{"formula": "Na2Mg3Cl8", "sg": "R-3m", "xc": "r²SCAN", "electron effective mass m* [m0]": 0.41}